Simulation summary

Q: What does r²SCAN ΔSCF give for the boron-gallium pair (B_Mg–Ga_Mg) in magnesium oxide (#225) (charge 0, atom: Ga with 4 O at 1.87 to 2.42 Å and 1 B at 1.91 Å, part of the defect) (remark: such values missed their lab check, which had only other elements)?
A: The Ga 2p BE shift referenced to the gallium-on-magnesium defect with charge +1 is -0.96 eV, the initial-state contribution to the Ga 2p core-level shift relative to substitutional Ga on the Mg site in charge state +1 is -0.51 eV and the final-state contribution to the Ga 2p core-level shift relative to Ga on the Mg site in charge state +1 is -0.45 eV.

Task: estimate the harmonic transition-state theory on RPBE//rev-vdW-DF2 result for the reaction RuO(cymene)* → Ru(cymene)* + O* on Ru(10-15) precovered with 8.9 O per nm² (1.69 nm² cell, cymene: p-cymene) (remark: the layer rearranges into a higher form than its reference, and a lower one may exist; the layer has a lower arrangement that the search missed; the search may have missed a lower arrangement of the layer).
Answer: log₁₀ of the forward rate constant kf (s⁻¹) at 200 °C 13.0, log₁₀ of the forward rate constant kf (s⁻¹) at 300 °C 13.1 and log₁₀ of the forward rate constant kf (s⁻¹) at 400 °C 13.1

Task: estimate the r2SCAN result for Al on Ga's site next to a vacancy of Ga in wurtzite GaN (P63mc) (net spin 1 μB at charge -2 and 0 μB at charge -3) (remark: such energies were too low in their lab check).
Answer: Eem for electron capture at q = -2 (vertical, if radiative) 0.13 eV, Franck-Condon photoionization energy for electron release from charge -3 0.96 eV, vertical emission energy for radiative capture of a hole by the defect in charge state -3 1.40 eV and vertical hole photoionization energy of the defect in charge state -2 2.23 eV

Task: estimate the LAK on r²SCAN geometries result for a Ga atom (bonded to 5 O; to 6 O without the defect; 3.87 Å from the defect) at an O vacancy holding two H (charge +2; as one H on metal and a hydroxyl; the missing O was bonded to 3 Ga; nearest metals Ga at 1.8 Å, Ga at 1.8 Å, Ga at 2.5 Å, Ga at 3.3 Å and Ga at 3.4 Å) in amorphous Ga-Zn oxide (Ga:Zn = 5:1) (remark: such values missed their lab check; a learned potential made the glass).
Answer: C_Q(⁷¹Ga) 25.8 MHz

Task: estimate the HSE06 result for the germanium-oxygen pair (Ge_Zr–O_i) in m-zirconia (charge +1, spin 1/2, about C1 symmetry, nucleus: O with 1 O at 1.32 Å, 1 Ge at 1.97 Å and 2 Zr at 2.56 to 2.83 Å, part of the defect, 1.32 Å from the atom with the most spin).
Answer: spin-up minus spin-down p occupation in the atom's PAW sphere 0.385 electrons

Task: estimate the HISS + one-dimensional multiphonon theory with HSE06 coupling result for the arsenic-bismuth pair (As_Ge–Bi_Ge) in diamond-cubic germanium (spin magnetic moments of 0 and 1 μB in charge states +2 and +1, respectively) (remark: one charge is never the lowest (negative U); the pair isn't bound at some charges; from an extrapolated curve; other routes probably dominate; such values missed their lab check badly, and real capture can be far faster).
Answer: direct multiphonon electron capture cross-section at 300 K, charge state +2 1.2e-17 cm²

Q: What does r²SCAN-D4/SMD//B3LYP-D4 give for aqueous Si-N acid hydrolysis of Si(OH)3-NHSiH3 (SiN cluster model) with H3O⁺ (extra explicit waters: 2, etchant: 1 M, mechanism: associative) (remark: this method missed its lab check; the change with temperature is unreliable; ωB97M-V's Si-N barriers are far below those from measured etch rates)?
A: The log10(k_Eyring/s⁻¹) per bond at 80 °C with 1 mol/L etchant is 6.8 and the log10(k_Eyring/s⁻¹) per bond at 160 °C with 1 mol/L etchant is 6.2.

Q: What does r²SCAN+rVV10 give for a single Ir adatom on monolayer 1T-PtSe2 (remark: this method missed its lab check on metal adatoms; the adatom is metastable, as it's lower once it enters or rearranges the surface)?
A: The Eb of the adatom relative to the free atom (negative = bound) is -3.834 eV.